Calculated properties

formula  system  method  remark  result
Si-N bond-breaking reaction in wet etching of silicon nitride (modeled as a Si(NH2)(OH)2-NH2 cluster) by aqueous HF2⁻ with NH4⁺  3 additional explicit water molecules, 1 M preassociated etchant, associative pathway  ωB97M-V/C-PCM//B3LYP-D4  this method missed its lab check  complexation free energy at 25 °C (reactant complex minus separated reactants) 5.4 kJ/mol; free energy of the Si–F bond-forming transition state TS1 relative to the isolated reactants at 25 °C 29.9 kJ/mol; Gibbs free energy of the intermediate (adduct) relative to the separated reactants at 25 °C -27.3 kJ/mol; ΔG of TS2 vs. separated reactants (Si–N cleavage, 25 °C) -18.7 kJ/mol; relative Gibbs energy of the post-reaction complex (25 °C, separated reactants as zero) -29.7 kJ/mol
HO2⁻ cleavage of the Si–N bond in Si(NH2)(OH)2–NHSiH3 (Si3N4 cluster model) in aqueous solution, without O–O bond scission  explicit solvation by 3 further H2O, 1 mol dm⁻³ etchant, by an associative mechanism  LC-ωPBE-D3(BJ)/SMD//B3LYP-D4  this method missed its lab check  complexation free energy at 25 °C (reactant complex minus separated reactants) 2.2 kJ/mol; free energy of the Si–O bond-forming transition state TS1 relative to the isolated reactants at 25 °C 33.2 kJ/mol; G_rel of the 1st intermediate (adduct, T = 25 °C, referenced to separated reactants) 17.4 kJ/mol; TS2 free energy referenced to the free reactants (H-transfer step, T = 25 °C) 38.6 kJ/mol; Gibbs free energy change from the separated reactants to the second intermediate, an adduct, at 25 °C 29.0 kJ/mol; G(TS3, Si-N breaking) − ΣG(isolated reactants) at 25 °C 36.2 kJ/mol
OH⁻-driven cleavage of the Si-O linkage of Si(OH)2F-OH in water  explicit solvation by 3 further H2O, 1 mol dm⁻³ etchant, by an associative mechanism  r2SCAN-D4/SMD//B3LYP-D4  this method missed its lab check  complexation free energy at 25 °C (reactant complex minus separated reactants) -29.6 kJ/mol; free energy of the Si–O bond-forming transition state TS1 relative to the isolated reactants at 25 °C 15.8 kJ/mol; Gibbs free energy of the intermediate (adduct) relative to the separated reactants at 25 °C -18.2 kJ/mol; ΔG‡ of TS2 (Si–O scission with 2 H transfers, 25 °C) measured from the separated reactants 16.9 kJ/mol; relative Gibbs energy of the post-reaction complex (25 °C, separated reactants as zero) -30.0 kJ/mol
acid-assisted Si–F hydrolysis of Si(OH)3-F in water (acid: H3O⁺)  1 further explicit water, etchant at 1 mol/L, associative path  ωB97M-V/C-PCM//B3LYP-D4  this method missed its lab check; with so few waters the separated reactants lie too high, so the etchant seems too reactive  complexation free energy at 25 °C (reactant complex minus separated reactants) 24.2 kJ/mol; free energy of the Si–O bond-forming transition state TS1 relative to the isolated reactants at 25 °C 59.4 kJ/mol; Gibbs free energy of the intermediate (adduct) relative to the separated reactants at 25 °C 57.2 kJ/mol; Gibbs free energy of TS2 (Si–F bond cleavage with H transfer) relative to the separated reactants at 25 °C 106.7 kJ/mol; relative Gibbs energy of the post-reaction complex (25 °C, separated reactants as zero) 71.5 kJ/mol
oxidation of the Si–H bond in the SiGe cluster model SiH2(GeH3)–H by ClO⁻ in water  3 additional explicit water molecules, 1 M etchant, stepwise oxidation  LC-ωPBE-D3(BJ)/SMD//B3LYP-D4  this method missed its lab check  complexation free energy at 25 °C (reactant complex minus separated reactants) 31.1 kJ/mol; free energy of the Si–O bond-forming transition state TS1 relative to the isolated reactants at 25 °C 52.1 kJ/mol; Gibbs free energy of the intermediate (adduct) relative to the separated reactants at 25 °C 47.9 kJ/mol; free-energy barrier height of TS2 vs. free reactants (H–O made, Si–H and O–Cl broken), 25 °C 119.9 kJ/mol; relative Gibbs energy of the post-reaction complex (25 °C, separated reactants as zero) -368.3 kJ/mol
aqueous-phase oxidation of the silicon–germanium bond in SiH2(OH)-GeH3 (a model cluster for SiGe) using H2O2 as the oxidant along with HF  3 extra explicit H2O, preassociated etchant at 1 mol/L, multistep oxidation  LC-ωPBE-D3(BJ)/SMD//B3LYP-D4  this method missed its lab check  complexation free energy at 25 °C (reactant complex minus separated reactants) 16.7 kJ/mol; Gibbs activation energy ΔG‡ of TS1 measured from the separate reactants (5 H transfers with formation of the Si-O bond, 25 °C) 54.9 kJ/mol; Gibbs free energy of the intermediate (adduct) relative to the separated reactants at 25 °C 32.6 kJ/mol; ΔG_TS2 relative to the separated reactants, concerted Ge-O formation, Si-Ge and O-O scission and 3 H transfers, 25 °C 103.1 kJ/mol; relative Gibbs energy of the post-reaction complex (25 °C, separated reactants as zero) -447.5 kJ/mol
Si-H bond cleavage in SiH(GeH3)(OH)-H (SiGe cluster model) by aqueous HF2⁻  explicit solvation by 3 further H2O, 1 mol dm⁻³ etchant, by an associative mechanism  ωB97M-V/SMD//B3LYP-D4  this method missed its lab check  complexation free energy at 25 °C (reactant complex minus separated reactants) 20.1 kJ/mol; free energy of the Si–F bond-forming transition state TS1 relative to the isolated reactants at 25 °C 57.8 kJ/mol; Gibbs free energy of the intermediate (adduct) relative to the separated reactants at 25 °C 26.8 kJ/mol; Gibbs free energy of TS2 (Si–H bond cleavage with H transfer) relative to the separated reactants at 25 °C 55.3 kJ/mol; relative Gibbs energy of the post-reaction complex (25 °C, separated reactants as zero) -90.2 kJ/mol
aqueous-phase oxidation of the Si-Si bond of Si(OH)3-Si(OH)3 (Si cluster model) by HO2⁻  3 additional explicit water molecules, 1 M etchant, stepwise oxidation  LC-ωPBE-D3(BJ)/SMD//B3LYP-D4  this method missed its lab check  complexation free energy at 25 °C (reactant complex minus separated reactants) -9.2 kJ/mol; ΔG at 25 °C from the separated reactants to the first transition state (Si–O bond formation with hydrogen transfer) 12.2 kJ/mol; Gibbs free energy of the intermediate (bond intact) relative to the separated reactants at 25 °C -0.3 kJ/mol; Gibbs free energy of TS2 (Si–O bond formation, Si–Si and O–O bond cleavage, 2 H transfers) relative to the separated reactants at 25 °C 34.5 kJ/mol; relative Gibbs energy of the post-reaction complex (25 °C, separated reactants as zero) -608.5 kJ/mol
the aqueous cleavage of the Si-Si bond of Si(SiH3)(OH)2-SiH3 (a cluster model of silicon) by HF  1 further explicit water, etchant at 1 mol/L, associative path  ωB97M-V/C-PCM//B3LYP-D4  this method missed its lab check  complexation free energy at 25 °C (reactant complex minus separated reactants) 22.1 kJ/mol; Gibbs activation energy ΔG‡ of TS1 measured from the separate reactants (2 H transfers with formation of the Si-F bond, 25 °C) 79.2 kJ/mol; Gibbs free energy of the intermediate (adduct) relative to the separated reactants at 25 °C 56.1 kJ/mol; ΔG‡ measured from the separated reactants at 25 °C (TS2: Si–Si scission and H transfer) 102.6 kJ/mol; relative Gibbs energy of the post-reaction complex (25 °C, separated reactants as zero) -115.6 kJ/mol
aqueous cleavage of the Si-Si bond of SiH-Si at a corner of a ten-atom cage cut from silicon and capped with H, as on a (111) face (a cluster model of silicon) by acid hydrolysis with H3O⁺  with 3 extra water molecules treated explicitly, 1 mol L⁻¹ etchant, direct pathway involving no adduct  r2SCAN-D4/SMD//B3LYP-D4  this method missed its lab check; probably too high, as the hydronium must stay beside the bond  complexation free energy at 25 °C (reactant complex minus separated reactants) 36.3 kJ/mol; free energy of the activated complex relative to the isolated reactants, Si-O bond forming as the Si-Si bond breaks with H transfer, 25 °C 190.9 kJ/mol; relative Gibbs energy of the post-reaction complex (25 °C, separated reactants as zero) 17.3 kJ/mol
HO2⁻ cleavage of the Si–N bond in Si(NHSiH3)2(NH2)–NHSiH3 (Si3N4 cluster model) in aqueous solution, without O–O bond scission  explicit solvation by 3 further H2O, 1 mol dm⁻³ etchant, by an associative mechanism  PBE0-D3(BJ)/SMD//B3LYP-D4  this method missed its lab check  complexation free energy at 25 °C (reactant complex minus separated reactants) 2.1 kJ/mol; free energy of the Si–O bond-forming transition state TS1 relative to the isolated reactants at 25 °C 41.3 kJ/mol; G_rel of the 1st intermediate (adduct, T = 25 °C, referenced to separated reactants) 27.2 kJ/mol; TS2 free energy referenced to the free reactants (H-transfer step, T = 25 °C) 47.3 kJ/mol; Gibbs free energy change from the separated reactants to the second intermediate, an adduct, at 25 °C 47.1 kJ/mol; G(TS3, Si-N breaking) − ΣG(isolated reactants) at 25 °C 53.1 kJ/mol
the aqueous cleavage of the Sn-O bond of Sn(OH)3-OSn(OH)3 (a cluster model of SnO2) by acid hydrolysis with H3O⁺  4 further explicit waters, etchant at 1 mol/L, hydrolysis  r2SCAN-D4/SMD//B3LYP-D4  this method missed its lab check; includes the metal's uptake of water; the metal may hold too few waters; forms with a further bridge, which can be much lower, were left out  complexation free energy at 25 °C (reactant complex minus separated reactants) -115.9 kJ/mol; Gibbs energy of the transition state relative to the separated reactants (Sn-O breaks and 2 H transfers, 25 °C) -75.5 kJ/mol; relative Gibbs energy of the post-reaction complex (25 °C, separated reactants as zero) -102.3 kJ/mol
reaction in which H2O2 oxidises the Ge–Ge bond of the germanium model fragment GeH2(GeH3)-GeH3 in an aqueous medium  single-step oxidation in 1 M etchant, 4 extra water molecules treated explicitly  ωB97M-V/SMD//B3LYP-D4  this method missed its lab check  complexation free energy at 25 °C (reactant complex minus separated reactants) 25.7 kJ/mol; TS free energy vs. isolated reactants (2 new Ge-O bonds, Ge-Ge and O-O cleaved) at 25 °C 166.3 kJ/mol; relative Gibbs energy of the post-reaction complex (25 °C, separated reactants as zero) -329.5 kJ/mol
cleavage of the Si-N bond in Si(NH2)3-NH2 (a Si3N4 model cluster) by aqueous F⁻  1 further explicit water, etchant at 1 mol/L, associative path  r2SCAN-D4/SMD//B3LYP-D4  this method missed its lab check; with so few waters the separated reactants lie too high, so the etchant seems too reactive  complexation free energy at 25 °C (reactant complex minus separated reactants) 14.1 kJ/mol; free energy of the Si–F bond-forming transition state TS1 relative to the isolated reactants at 25 °C 45.4 kJ/mol; G_rel of the 1st intermediate (adduct, T = 25 °C, referenced to separated reactants) 21.6 kJ/mol; TS2 free energy referenced to the free reactants (H-transfer step, T = 25 °C) 17.6 kJ/mol; Gibbs free energy change from the separated reactants to the second intermediate, an adduct, at 25 °C 21.2 kJ/mol; G(TS3, Si-N breaking) − ΣG(isolated reactants) at 25 °C 54.2 kJ/mol
the aqueous cleavage of the Si-C bond of SiF3-C6H5 (a cluster model of a low-k film, as made or after a plasma) by HF  3 further explicit waters, etchant at 1 mol/L, associative path  r2SCAN-D4/SMD//B3LYP-D4  this method missed its lab check  complexation free energy at 25 °C (reactant complex minus separated reactants) 20.0 kJ/mol; ΔG at 25 °C from the separated reactants to the first transition state (Si–F bond formation with hydrogen transfer) 28.6 kJ/mol; Gibbs free energy of the intermediate (adduct) relative to the separated reactants at 25 °C 6.5 kJ/mol; G(TS2) − ΣG(isolated reactants) for Si–C breaking with 2 H transfers at 25 °C 93.3 kJ/mol; relative Gibbs energy of the post-reaction complex (25 °C, separated reactants as zero) -93.9 kJ/mol
the aqueous cleavage of the Al-O bond of AlF2(H2O)-OAl(OH)2(H2O) (a cluster model of Al2O3) by OH⁻  3 further explicit waters, etchant at 1 mol/L, hydrolysis  r2SCAN-D4/SMD//B3LYP-D4  this method missed its lab check; includes the metal's uptake of water; the metal may hold too few waters; forms with a further bridge, which can be much lower, were left out  complexation free energy at 25 °C (reactant complex minus separated reactants) -66.4 kJ/mol
Si–N bond cleavage in Si(CH3)3-NHSiH3 (SiCN cluster model) by HF with H3PO4 in aqueous solution  direct mechanism with no adduct intermediate, 3 additional explicit waters, preformed etchant complex at 1 mol/L  PBE0-D3(BJ)/SMD//B3LYP-D4  this method missed its lab check  complexation free energy at 25 °C (reactant complex minus separated reactants) -3.4 kJ/mol; ΔG(separated reactants → TS, 25 °C) for concerted Si–F formation, Si–N cleavage and H transfer 36.3 kJ/mol; relative Gibbs energy of the post-reaction complex (25 °C, separated reactants as zero) -46.5 kJ/mol
the aqueous cleavage of the Si-O bond of Si(NH2)2(OH)-OSiH3 (a cluster model of silicon oxynitride) by H2F3⁻  3 further explicit waters, etchant at 1 mol/L, associative path  LC-ωPBE-D3(BJ)/SMD//B3LYP-D4  this method missed its lab check  complexation free energy at 25 °C (reactant complex minus separated reactants) 3.6 kJ/mol; free energy of the Si–F bond-forming transition state TS1 relative to the isolated reactants at 25 °C 31.7 kJ/mol; G_rel of the 1st intermediate (adduct, T = 25 °C, referenced to separated reactants) -36.7 kJ/mol; TS2 free energy referenced to the free reactants (H-transfer step, T = 25 °C) -10.2 kJ/mol; Gibbs free energy change from the separated reactants to the second intermediate, an adduct, at 25 °C -34.9 kJ/mol; relative Gibbs energy of the third transition state (Si-F bond formation, 25 °C, separated reactants = 0) -11.7 kJ/mol
SiH3–GeH3 + H2O (aqueous Si–Ge cleavage assisted by NH3, SiGe cluster model)  with 3 extra water molecules treated explicitly, 1 mol L⁻¹ etchant, direct pathway involving no adduct  PBE0-D3(BJ)/SMD//B3LYP-D4  this method missed its lab check  complexation free energy at 25 °C (reactant complex minus separated reactants) 27.2 kJ/mol; Gibbs free energy of the first transition state (Si–O formation, Si–Ge cleavage and H transfer) relative to the separated reactants at 25 °C 66.0 kJ/mol; free energy at 25 °C of the bond-cleaved intermediate with a new group on the centre, relative to the isolated reactants 45.6 kJ/mol; TS2 free energy referenced to the free reactants (H-transfer step, T = 25 °C) 45.8 kJ/mol; relative Gibbs energy of the post-reaction complex (25 °C, separated reactants as zero) -26.3 kJ/mol
aqueous cleavage of the Si-H bond of Si(OSiH3)(SiH3)2-H (a cluster model of silicon's native oxide) by HF with H3O⁺  3 additional explicit water molecules, 1 M preassociated etchant, associative pathway  ωB97M-V/C-PCM//B3LYP-D4  this method missed its lab check  complexation free energy at 25 °C (reactant complex minus separated reactants) 36.6 kJ/mol; Gibbs activation energy ΔG‡ of TS1 measured from the separate reactants (2 H transfers with formation of the Si-F bond, 25 °C) 68.8 kJ/mol; G_rel of the 1st intermediate (adduct, T = 25 °C, referenced to separated reactants) 56.7 kJ/mol; TS2 free energy referenced to the free reactants (H-transfer step, T = 25 °C) 72.3 kJ/mol; Gibbs free energy change from the separated reactants to the second intermediate, an adduct, at 25 °C 67.6 kJ/mol; G(TS3) − G(separated reactants), Si–H breaks, H transfers, 25 °C 99.0 kJ/mol
the aqueous cleavage of the Si-Si bond of Si(SiH3)(OH)2-SiH3 (a cluster model of silicon) by HF2⁻  6 further explicit waters, etchant at 1 mol/L, associative path  LC-ωPBE-D3(BJ)/SMD//B3LYP-D4  this method missed its lab check  complexation free energy at 25 °C (reactant complex minus separated reactants) 14.5 kJ/mol; free energy of the Si–F bond-forming transition state TS1 relative to the isolated reactants at 25 °C 49.0 kJ/mol; G_rel of the 1st intermediate (adduct, T = 25 °C, referenced to separated reactants) 41.5 kJ/mol; free energy of the second transition state (Si–Si bond breaking) with respect to the isolated reactants at 25 °C 73.2 kJ/mol; relative free energy of the bond-cleaved second intermediate bearing a new group on its center (25 °C, sum of isolated reactants set to zero) 52.2 kJ/mol; relative Gibbs energy of the third transition state (hydrogen transfer, 25 °C, separated reactants = 0) 52.4 kJ/mol
the aqueous cleavage of the Si-O bond of Si(OH)2-O in the ring Si(OH)2O(SiH2O) (a cluster model of strained SiO2) by HF with H3PO4  3 further explicit waters, etchant at 1 mol/L, its parts already together, associative path  PBE0-D3(BJ)/SMD//B3LYP-D4  this method missed its lab check  complexation free energy at 25 °C (reactant complex minus separated reactants) 7.6 kJ/mol; ΔG at 25 °C from the separated reactants to the first transition state (Si–F bond formation with hydrogen transfer) 21.3 kJ/mol; Gibbs free energy of the intermediate (adduct) relative to the separated reactants at 25 °C -22.6 kJ/mol; relative Gibbs energy of the post-reaction complex (25 °C, separated reactants as zero) -99.0 kJ/mol
the aqueous cleavage of the Si-C bond of Si(OSiH3)2(OH)-CH3 (a cluster model of a low-k organosilicate) by F⁻ with NH4⁺  3 further explicit waters, etchant at 1 mol/L, its parts already together, direct path with no adduct  r2SCAN-D4/SMD//B3LYP-D4  this method missed its lab check  complexation free energy at 25 °C (reactant complex minus separated reactants) 13.9 kJ/mol; G_rel(TS) referenced to separated reactants, Si-F bond making, Si-C bond breaking plus H transfer, 25 °C 164.4 kJ/mol; relative Gibbs energy of the post-reaction complex (25 °C, separated reactants as zero) -68.5 kJ/mol
aqueous cleavage of the Ti-N bond of Ti(OOH)(OH)2-NHTi(OH)3 (a cluster model of titanium nitride in peroxide) by HF with H3O⁺  extra explicit H2O: 3, etchant: 1 mol/L, preassociated, pathway: metal binds incoming ligand first  LC-ωPBE-D3(BJ)/SMD//B3LYP-D4  this method missed its lab check; includes the metal's uptake of water; the metal may hold too few waters; forms with a further bridge, which can be much lower, were left out  complexation free energy at 25 °C (reactant complex minus separated reactants) -54.2 kJ/mol; free energy of the Ti–F bond-forming transition state TS1 relative to the isolated reactants at 25 °C -20.8 kJ/mol; G_rel of the intermediate after coordination of a new non-water ligand to the metal and before bond cleavage (25 °C, reference: separated reactants) -80.3 kJ/mol; ΔG of TS2 vs. separated reactants (Ti–N cleavage, 25 °C) -44.3 kJ/mol; relative Gibbs energy of the post-reaction complex (25 °C, separated reactants as zero) -165.8 kJ/mol
the aqueous oxidation of the Si-H bond of SiH2(NH2)-H (a cluster model of hydrogen-rich nitride or polysilazane) by HO2⁻  3 further explicit waters, etchant at 1 mol/L, multistep oxidation  LC-ωPBE-D3(BJ)/SMD//B3LYP-D4  this method missed its lab check  complexation free energy at 25 °C (reactant complex minus separated reactants) 12.0 kJ/mol; G_rel of the 1st intermediate (adduct, T = 25 °C, referenced to separated reactants) 21.0 kJ/mol; TS2 free energy referenced to the free reactants (H-transfer step, T = 25 °C) 22.2 kJ/mol; Gibbs free energy change from the separated reactants to the second intermediate, an adduct, at 25 °C -21.2 kJ/mol; relative Gibbs energy of the third transition state (Si-O bond formation, 25 °C, separated reactants = 0) 33.7 kJ/mol; Gibbs free energy change for forming the third intermediate (adduct) from the isolated reactants at 25 °C -3.3 kJ/mol
the aqueous cleavage of the Si-Si bond of SiH3-SiH3 (a cluster model of silicon) by OH⁻  6 further explicit waters, etchant at 1 mol/L, associative path  LC-ωPBE-D3(BJ)/SMD//B3LYP-D4  this method missed its lab check  complexation free energy at 25 °C (reactant complex minus separated reactants) 24.3 kJ/mol; ΔG at 25 °C from the separated reactants to the first transition state (Si–O bond formation with hydrogen transfer) 49.7 kJ/mol; G_rel of the 1st intermediate (adduct, T = 25 °C, referenced to separated reactants) 44.7 kJ/mol; free energy of the second transition state (Si–Si bond breaking) with respect to the isolated reactants at 25 °C 58.7 kJ/mol; relative free energy of the bond-cleaved second intermediate bearing a new group on its center (25 °C, sum of isolated reactants set to zero) 46.8 kJ/mol; relative Gibbs energy of the third transition state (hydrogen transfer, 25 °C, separated reactants = 0) 44.0 kJ/mol
the aqueous cleavage of the Ge-O bond of Ge(OH)3-OSiH3 (a cluster model of SiGe's oxide) by HF2⁻  1 further explicit water, etchant at 1 mol/L, associative path  r2SCAN-D4/SMD//B3LYP-D4  this method missed its lab check; with so few waters the separated reactants lie too high, so the etchant seems too reactive  complexation free energy at 25 °C (reactant complex minus separated reactants) 1.5 kJ/mol; free energy of the Ge–F bond-forming transition state TS1 relative to the isolated reactants at 25 °C 9.6 kJ/mol; Gibbs free energy of the intermediate (adduct) relative to the separated reactants at 25 °C -3.9 kJ/mol; Gibbs free energy of TS2 (Ge–O bond cleavage with H transfer) relative to the separated reactants at 25 °C 10.6 kJ/mol; relative Gibbs energy of the post-reaction complex (25 °C, separated reactants as zero) -16.2 kJ/mol
the aqueous cleavage of the Mo-N bond of MoO2(OH)-NHMoO2OH (a cluster model of the oxidised surface of a nitride of Mo) by acid hydrolysis with H3O⁺  3 further explicit waters, etchant at 1 mol/L, hydrolysis  ωB97M-V/SMD//B3LYP-D4  this method missed its lab check; includes the metal's uptake of water; the metal may hold too few waters; forms with a further bridge, which can be much lower, were left out  complexation free energy at 25 °C (reactant complex minus separated reactants) -17.2 kJ/mol; G(TS) − ΣG(isolated reactants) for Mo–N bond cleavage at 25 °C 17.4 kJ/mol; relative Gibbs energy of the post-reaction complex (25 °C, separated reactants as zero) -59.8 kJ/mol
scission of the Si-N bond of Si(NH2)2(OH)-NHSiH3 (a Si3N4 model cluster) by HF2⁻ in aqueous solution  explicit solvation by 2 further H2O, 1 mol dm⁻³ etchant, by an associative mechanism  ωB97M-V/SMD//B3LYP-D4  this method missed its lab check  complexation free energy at 25 °C (reactant complex minus separated reactants) 16.5 kJ/mol; free energy of the Si–F bond-forming transition state TS1 relative to the isolated reactants at 25 °C 42.8 kJ/mol; G_rel of the 1st intermediate (adduct, T = 25 °C, referenced to separated reactants) -29.7 kJ/mol; Gibbs free energy change ΔG on going from the separated reactants to the second TS (Si–F bond formation) at 25 °C 33.7 kJ/mol; Gibbs free energy change from the separated reactants to the second intermediate, an adduct, at 25 °C 10.2 kJ/mol; relative Gibbs energy of the third transition state (hydrogen transfer, 25 °C, separated reactants = 0) 31.2 kJ/mol
the aqueous oxidation of the Si-Si bond of Si(OH)3-SiH2BH3⁻ (a cluster model of boron-doped silicon) by HO2⁻  3 further explicit waters, etchant at 1 mol/L, multistep oxidation  ωB97M-V/C-PCM//B3LYP-D4  this method missed its lab check; continuum solvation is poor at so high a charge  complexation free energy at 25 °C (reactant complex minus separated reactants) 2.0 kJ/mol; free energy of the Si–O bond-forming transition state TS1 relative to the isolated reactants at 25 °C 50.3 kJ/mol; Gibbs free energy of the intermediate (adduct) relative to the separated reactants at 25 °C 23.9 kJ/mol; Gibbs free energy of TS2 (Si–O formation, Si–Si and O–O cleavage, H transfer) relative to the separated reactants at 25 °C 52.2 kJ/mol; relative Gibbs energy of the post-reaction complex (25 °C, separated reactants as zero) -554.2 kJ/mol
the aqueous cleavage of the Si-C bond of SiF3-CH2F (a cluster model of a low-k film, as made or after a plasma) by OH⁻  3 further explicit waters, etchant at 1 mol/L, associative path  r2SCAN-D4/SMD//B3LYP-D4  this method missed its lab check  complexation free energy at 25 °C (reactant complex minus separated reactants) 25.3 kJ/mol; Gibbs free energy of the intermediate (adduct) relative to the separated reactants at 25 °C -79.4 kJ/mol; Gibbs energy of the second transition state relative to the separated reactants, Si–O forms, Si–C breaks and H transfer, 25 °C 44.3 kJ/mol; relative Gibbs energy of the post-reaction complex (25 °C, separated reactants as zero) -181.7 kJ/mol
NH3-assisted hydrolysis of the Si–Si bond in the silicon cluster model SiH(SiH3)(OH)-SiH3 in aqueous solution  explicit solvation by 3 further H2O, 1 mol dm⁻³ etchant, by an associative mechanism  ωB97M-V/C-PCM//B3LYP-D4  this method missed its lab check  complexation free energy at 25 °C (reactant complex minus separated reactants) 20.7 kJ/mol; ΔG at 25 °C from the separated reactants to the first transition state (Si–O bond formation with hydrogen transfer) 49.7 kJ/mol; G_rel of the 1st intermediate (adduct, T = 25 °C, referenced to separated reactants) 44.2 kJ/mol; free energy of the second transition state (Si–Si bond breaking) with respect to the isolated reactants at 25 °C 52.4 kJ/mol; relative free energy of the bond-cleaved second intermediate bearing a new group on its center (25 °C, sum of isolated reactants set to zero) 35.4 kJ/mol; relative Gibbs energy of the third transition state (hydrogen transfer, 25 °C, separated reactants = 0) 41.3 kJ/mol